Computed values

With SevenNet-l3i5 (machine-learned potential), we obtain for tetragonal ordered Hf0.5Zr0.5TiMnRu (P-4m2, tetragonal) a formation energy of -0.5 eV per atom.